Simulation summary

Crystal & Symmetry & Theory & Calculated direct gap E$_{g}$^dir [eV] \\
\hline
LuNaO$_{2}$ & R$\bar{3}$m & DFT-HSE06 & 5.59 \\
Ba$_{2}$HSb & R$\bar{3}$m & DFT-HSE06 & 2.20 \\